{"formula": "Y5AlSi6O21", "sg": "P1", "xc": "PBE0", "magnetic moment [μB/atom]": 0.00}
{"formula": "Sc5Ir2Ga5", "sg": "Immm", "xc": "r²SCAN", "mass per unit volume [g/cm^3]": 7.35, "E_hull (compound itself excluded from the hull) [meV/atom]": 36, "atomisation energy per atom [eV atom⁻¹]": 4.86, "D(EF) [per eV per atom]": 0.61}
{"formula": "Ta2Ru3Hg2(001)", "sg": "I4/mmm", "xc": "the study of adsorption in HSE06 (starting from r²SCAN's structures)", "O adsorption energy (HSE06) [eV]": 2.49}
{"formula": "Ir3Pd9Al8Bi4", "sg": "P-42m", "xc": "r²SCAN", "E_form [eV atom⁻¹]": -0.70}
{"formula": "Pt2SiP2Se", "sg": "Pca21", "xc": "r²SCAN+rVV10", "volume per atom [A^3/atom]": 16.5}
{"formula": "DyBO3 (dysprosium borate)", "sg": "R-3c", "xc": "r²SCAN", "remark": "4f moments left out", "magnetic moment [μB/atom]": 0.00}
{"formula": "Pb15PtS32", "sg": "I4", "case": "(112) surface", "xc": "r²SCAN", "remark": "may be polar", "E_surf [J m-2]": 0.32}
{"formula": "Ta4Ru", "sg": "I4/m", "xc": "r²SCAN", "volume per atom [A^3/atom]": 17.0}
{"formula": "YRh2In", "sg": "Fm-3m", "xc": "r²SCAN", "modulus of rigidity [GPa]": 59, "elastic modulus (E) [GPa]": 156}
{"formula": "Ba2La2Cu5Au", "sg": "P-3m1", "case": "compare: mixture", "xc": "PBEsol against the same mixture relaxed again", "PBEsol energy relative to the mixture of competing phases [meV/atom]": 28}
{"formula": "Tl11AuPa4F32(110)", "sg": "P1", "xc": "r²SCAN", "remark": "perhaps lowered by a distortion", "E_surf [J m-2]": 0.19}
{"formula": "Magnéli phase V5O9", "sg": "P-1", "xc": "r²SCAN", "K0 [GPa]": 213}
{"formula": "YInSe3(10-17)", "sg": "R3m", "xc": "r²SCAN+rVV10", "E_surf [J m-2]": 0.62}
{"formula": "MoCrAl3Si", "sg": "Pc", "xc": "r²SCAN", "magnetic moment [μB/atom]": 0.00}
{"formula": "Zn2AlPN4", "sg": "I-4", "xc": "r²SCAN", "volume per atom [A^3/atom]": 10.4}
{"formula": "BiSbTe3", "sg": "P2/m", "xc": "r²SCAN+rVV10", "magnetic moment [μB/atom]": 0.00}